First-principles data

HSE06 predicts that Zr substituting for Ti in TiTa2Nb5 [I4/mmm] (1 in 4) has a DOS near E_F (about ±0.4 eV) of 1.242 states/eV per atom. r2SCAN+SOC gives Sn on a lattice site (site 1 of 2) in 4H-Ag (sublattice concentration 1/36) (remark: doubtful) a DOS near E_F (about ±0.4 eV) of 0.250 states/eV per atom. PBEsol predicts that Nb4NiP [P4/mcc] has a DOS near E_F (about ±0.4 eV) of 0.847 states/eV per atom. LDA gives Ge on the Si site in Co3Si [#225] (sublattice concentration 1/8) a DOS near E_F (about ±0.4 eV) of 1.461 states/eV per atom, a near-E_F spin polarization of -64.57 %, a net spin magnetization integrated over the cell of 26.41 μB and a largest local spin magnetic moment μ_spin of 1.284 μB. PBEsol+U gives the neutral As self-interstitial in ZnMnAsO [#99] (32-atom supercell) (remark: doubtful) a DOS near E_F (about ±0.4 eV) of 0.283 states/eV per atom. r2SCAN+rVV10 predicts that a neutral Sn vacancy in Ti6PdSn [Pm-3] (32-atom cell) has a DOS near E_F (about ±0.4 eV) of 1.198 states/eV per atom. optB88-vdW gives In on the Sn site in LaPtSn [#157] (sublattice concentration 1/9) a DOS near E_F (about ±0.4 eV) of 0.367 states/eV per atom. optB88-vdW predicts that Nb on the Ta site in A15 Ta3Au (sublattice concentration 1/24) (remark: doubtful: the average over energy may be far from the value at the Fermi level itself, and can even change the other way) has a DOS near E_F (about ±0.4 eV) of 1.119 states/eV per atom. PBEsol predicts that Hg substituting for In in Ca2Pt3InAl4 [P-4m2] (1 in 4) has a DOS near E_F (about ±0.4 eV) of 0.473 states/eV per atom. r2SCAN predicts that Rh2Cu3Ni3Pd4 [#139] has a DOS near E_F (about ±0.4 eV) of 0.824 states/eV per atom, a near-E_F spin polarization of -35.01 % and a largest local spin magnetic moment μ_spin of 0.919 μB. r2SCAN predicts that As on the Si site in Hf2Si [#140] (sublattice concentration 1/8) has a DOS near E_F (about ±0.4 eV) of 0.377 states/eV per atom. BLYP predicts that VCoSi [#62] has a DOS near E_F (about ±0.4 eV) of 0.739 states/eV per atom. r2SCAN gives Y5LuRu4Ni2 [#139] a DOS near E_F (about ±0.4 eV) of 0.499 states/eV per atom, a G_VRH of 50.26 GPa, a Young's modulus (Voigt–Reuss–Hill average) of 130.8 GPa, a mixing energy relative to Y3Ru2Ni and Lu3Ru2Ni in the P4/mmm structure of 2.374 meV/atom, a Hill-averaged Poisson ratio of 0.301 and a polycrystalline longitudinal sound velocity of 4.632 km s⁻¹. PBEsol predicts that Pt substituting for Fe in FeAl6 [Cmcm] (1 in 4) has a DOS near E_F (about ±0.4 eV) of 0.367 states/eV per atom. r2SCAN+rVV10 predicts that a neutral Sn-site vacancy (site 3 of 5) in ScZr4Ni5Sn5 [#160] (45-atom supercell) (remark: doubtful: the average over energy may be far from the value at the Fermi level itself, and can even change the other way) has a DOS near E_F (about ±0.4 eV) of 0.401 states/eV per atom. r2SCAN predicts that neutral O at an interstitial site in Ta14WMo [#123] (32-atom supercell) has a DOS near E_F (about ±0.4 eV) of 1.026 states/eV per atom. vdW-DF-cx gives a neutral W vacancy (site 2 of 2) in Ta3W2N5 [Amm2] (50-atom cell) a DOS near E_F (about ±0.4 eV) of 0.241 states/eV per atom. MS0 predicts that Zr2Pt2TeS2Se5 [#6] has a DOS near E_F (about ±0.4 eV) of 0.122 states/eV per atom. MS-PBEl gives Sn on the Ni site in tetrataenite (NiFe) (12.5% Sn substitution) a DOS near E_F (about ±0.4 eV) of 0.571 states/eV per atom, a near-E_F spin polarization of -36.14 %, a net spin magnetization integrated over the cell of 26.04 μB and a largest local spin magnetic moment μ_spin of 2.713 μB. HSE06 gives a neutral Sn-site vacancy (site 3 of 3) in Sn3Ge4 [#2] (28-atom supercell) a DOS near E_F (about ±0.4 eV) of 0.191 states/eV per atom. PBEsol predicts that Ge on the Ga site in V3GaC2 [#194] (sublattice concentration 1/8) has a DOS near E_F (about ±0.4 eV) of 0.548 states/eV per atom. PBEsol gives As substituting for Si in Co2ZrSi2 [I4/mmm] (1 in 10) a DOS near E_F (about ±0.4 eV) of 0.588 states/eV per atom. r2SCAN predicts that a neutral In-site vacancy in Mg3Pd4In2 [#164] (36-atom supercell) has a DOS near E_F (about ±0.4 eV) of 0.344 states/eV per atom. LDA gives Ga on the B site in hexagonal VB2 (sublattice concentration 1/16) a DOS near E_F (about ±0.4 eV) of 0.421 states/eV per atom. r2SCAN predicts that a neutral Y-site vacancy (site 3 of 4) in Y5Ga3 [#12] (32-atom supercell) has a DOS near E_F (about ±0.4 eV) of 0.858 states/eV per atom. BEEF-vdW predicts that W on the Cu site (4-fold site) in paramelaconite (Cu4O3) (sublattice concentration 1/16) has a DOS near E_F (about ±0.4 eV) of 0.412 states/eV per atom, a near-E_F spin polarization of -11.35 %, a net spin magnetization integrated over the cell of 2.573 μB and a largest local spin magnetic moment μ_spin of 0.463 μB. PBEsol gives Ag2Rh2Pt5 [#44] a DOS near E_F (about ±0.4 eV) of 1.456 states/eV per atom, a G_VRH of 78.24 GPa, a Young's modulus (Voigt–Reuss–Hill average) of 211.6 GPa, a largest normal-mode wavenumber at the simulation cell's Brillouin-zone center of 202.8 cm^-1, a mixing energy relative to Rh4Pt5 and Ag4Pt5 in the I4/mmm structure of 80.66 meV/atom and a Hill-averaged Poisson ratio of 0.352. SCAN gives W3Mo3Pt2 [#115] a DOS near E_F (about ±0.4 eV) of 0.732 states/eV per atom. r2SCAN-L predicts that Zr10Ta2AsN11 [#1] has a DOS near E_F (about ±0.4 eV) of 0.343 states/eV per atom. r2SCAN gives Se on the O site (next to 1 Ir) in Ba2IrO4 [#139] (sublattice concentration 1/20) a DOS near E_F (about ±0.4 eV) of 0.477 states/eV per atom. r2SCAN+SOC predicts that Zr3IrN [#63] has a DOS near E_F (about ±0.4 eV) of 0.534 states/eV per atom. LDA gives Ti3RhPt2 [#123] a DOS near E_F (about ±0.4 eV) of 1.070 states/eV per atom.